Calculated properties

r2SCAN meta-GGA gives PdSe$_2$ [No. 58] a density of states within about 0.2 eV of the Fermi level of 0.557 states/eV per atom.